LAK on r²SCAN geometries gives an O atom (bonded to 1 In and 3 Ga; 2.81 Å from the defect) at interstitial H (charge +1; as a hydroxyl; nearest metals Ga at 2.4 Å, In at 2.6 Å, In at 2.7 Å, In at 2.9 Å and Ga at 3.1 Å) in non-crystalline In-Ga oxide of metal composition In:Ga = 1:2 (remark: such values missed their lab check; a learned potential made the glass) an oxygen-17 quadrupolar coupling C_Q of -2.38 MHz.
r²SCAN gives an O atom (bonded to 3 Ga; 3.82 Å from the defect) at interstitial H (charge -1; as H on metal; nearest metals Zn at 1.7 Å, In at 1.8 Å, In at 2.6 Å, In at 3.3 Å and Ga at 3.7 Å) in In-Ga-Zn oxide (amorphous, 3:2:1 metal atomic ratio) (remark: such values missed their lab check; a learned potential made the glass; usually not the lowest form at this charge) an oxygen-17 quadrupolar coupling C_Q of 5.74 MHz and a quadrupolar asymmetry parameter η_Q of 0.27.
LAK on r²SCAN geometries predicts that an O atom (bonded to 3 Ga; 3.21 Å from the defect) at an O vacancy (charge +2; the missing O was bonded to 3 Ga; nearest metals Ga at 1.7 Å, Ga at 2.4 Å, Ga at 2.7 Å, Ga at 2.9 Å and Ga at 3.2 Å) in non-crystalline Ga-Zn oxide of metal composition Ga:Zn = 5:1 (remark: such values missed their lab check; a learned potential made the glass) has an oxygen-17 quadrupolar coupling C_Q of 4.61 MHz.
r²SCAN gives an O atom (bonded to 3 In; 2.38 Å from the defect) at interstitial H (charge -1; as a hydroxyl; nearest metals Ga at 2.4 Å, In at 2.7 Å, Ga at 3.0 Å, Ga at 3.3 Å and Ga at 3.4 Å) in amorphous In-Ga-Zn oxide (In:Ga:Zn = 1:4:1) (remark: such values missed their lab check; a learned potential made the glass; metals trap two of the electrons, and in HSE06 such forms are almost never as stable as charge +1; includes a lasting rearrangement of the glass) an oxygen-17 quadrupolar coupling C_Q of 4.92 MHz and a quadrupolar asymmetry parameter η_Q of 0.32.
LAK on r²SCAN geometries gives an O atom (bonded to 1 Ga and 2 Zn; 3.85 Å from the defect) at an O vacancy holding two H (charge +2; as one H on metal and a hydroxyl; the missing O was bonded to 2 Ga and 1 Zn; nearest metals Zn at 1.7 Å, Ga at 1.8 Å, Ga at 3.0 Å, Ga at 3.1 Å and Ga at 3.6 Å) in non-crystalline Ga-Zn oxide of metal composition Ga:Zn = 1:1 (remark: such values missed their lab check; a learned potential made the glass; includes a lasting rearrangement of the glass) an oxygen-17 quadrupolar coupling C_Q of 4.54 MHz.